Computed values

- W2ReS6 (P-6m2): PET-MAD-S 1.6 (machine-learned potential) (remark: doubtful: it includes the strain energy of another functional's geometry) enthalpy of formation -0.74 eV per atom
- BaBiPS4 (C2/m): r2SCAN enthalpy of formation -0.91 eV per atom